DFT results

a B4 magnesium selenide(112̄0) slab was studied in DFT (r2SCAN), where its non-dissociative H₂ adsorption energy with the r2SCAN functional equals -0.12 eV.
Within DFT (r2SCAN), the (11-20) surface of Zn3BeS4 (R3m) is found to have a non-dissociative H₂ adsorption energy with the r2SCAN functional of -0.07 eV.
a LaNiSn₂(010) slab (#63) was studied in DFT (r2SCAN), where its non-dissociative H₂ adsorption energy with the r2SCAN functional equals -0.17 eV.
a CaLa₃O₄Se₃(013) slab (#38) was studied in DFT (r2SCAN), where its non-dissociative H₂ adsorption energy with the r2SCAN functional equals -0.07 eV.
Within DFT (r2SCAN), a Zr₃B₄(001) slab (#71) is found to have a non-dissociative H₂ adsorption energy with the r2SCAN functional of -0.14 eV.
a K₂SnS₂(111̄) slab (#14) was studied in DFT (r2SCAN), where its non-dissociative H₂ adsorption energy with the r2SCAN functional equals -0.07 eV.
Within DFT (r2SCAN), a HfTa₂C₃(010) slab (#71) is found to have a non-dissociative H₂ adsorption energy with the r2SCAN functional of -0.17 eV.